W in Im-3m, no. 229, vacancy-trapped argon, Ar coordinated by 14 W / PBEsol on rescaled r2SCAN geometries (remark: not checked against measurements; the small cell strains the interstitial, raising its energy) / ZPE-uncorrected E_bind(Ar_i–vacancy) with attraction taken as positive 8.94 eV / Ar–vacancy binding energy (relative to interstitial Ar, positive for attraction, with r2SCAN ZPE correction) 8.99 eV
Ta in Im-3m, Ar trapped at a vacancy, Ar next to 9 Ta / RPBE on rescaled r2SCAN geometries (remark: not checked against measurements) / ZPE-uncorrected E_bind(Ar_i–vacancy) with attraction taken as positive 4.52 eV / Ar–vacancy binding energy (relative to interstitial Ar, positive for attraction, with r2SCAN ZPE correction) 4.55 eV
TiSi in Pnma, no. 62, V_Si–Ar complex, Ar coordination: 5 Ti + 2 Si / r2SCAN+rVV10 on rescaled r2SCAN geometries (remark: not checked against measurements; the small cell strains the interstitial, raising its energy) / ZPE-uncorrected E_bind(Ar_i–vacancy) with attraction taken as positive 6.04 eV / Ar–vacancy binding energy (relative to interstitial Ar, positive for attraction, with r2SCAN ZPE correction) 6.05 eV